Calculated properties

PBE predicts that rhombohedral ordered InAl0.75Ga0.25S3 (R3) has a harmonic average of the effective mass of holes over crystal directions of 0.699 m0.
PBEsol predicts that monoclinic scandium gallium oxide (ScGaO3) (C2/m) (on the lattice of InGaO3) (remark: doubtful) has a harmonic average of the effective mass of holes over crystal directions of 1.428 m0.
mBJ predicts that cubic potassium lanthanum titanium oxide (KLaTi2O6) (Fm-3m) (remark: doubtful) has a harmonic average of the effective mass of holes over crystal directions of 1.460 m0.
PBEsol predicts that tetragonal ordered PbHf0.5Ti0.5O3 (P4/mmm) has a harmonic average of the effective mass of holes over crystal directions of 0.428 m0.